BaZnSe2 (P42/m), Ga substituting for Zn, 1 in 8 | PBEsol (remark: doubtful: the moment doesn't fit the electron count, so bands are partly filled on this k-mesh) | total spin moment per cell 0.750 Bohr magnetons | largest single-site spin moment (m_max) 0.161 Bohr magnetons
CdMg3O7Zn3 (R3m), neutral zinc vacancy (site 3 of 3), 42-atom supercell | LDA (remark: doubtful: the moment doesn't fit the electron count, so bands are partly filled on this k-mesh) | total spin moment per cell 1.752 Bohr magnetons | largest single-site spin moment (m_max) 0.388 Bohr magnetons